DFT results

Compound; Space group; System; Theory; Result
InSb(P2O7)2(0 1 0) surface; Pna21; outermost layer O, subsurface O and PO, from the bulk band edges; r2SCAN; electron affinity (EA) 6.10 eV
orthorhombic InVO4(1 1 0) surface; -; outermost layer a half-occupied layer of In, subsurface O, from the bulk band edges; r2SCAN; E_vac − E_VBM 7.82 eV